Computed values

When the (100) surface plane of Co2NiSi6 (space group Immm) (3.8 Å film) is calculated with GGA-PBEsol, the average nearest-neighbor distance is 2.280 angstrom, the film thickness (nucleus to nucleus) is 2.107 angstrom and the shortest interatomic contact is 2.270 angstrom.
We ran PBE+D3(BJ) on a freestanding sheet of 2H-WSSe (2 layers) and found that its average nearest-neighbor distance is 2.453 angstrom, its vertical distance between the top and bottom atoms is 9.505 angstrom and its mean interlayer d-spacing is 6.244 angstrom.